First-principles data

(11-1) monoclinic Ba2GeP2 surface (No. 14)
functional: r2SCAN
ionization potential (IP): 2.9 eV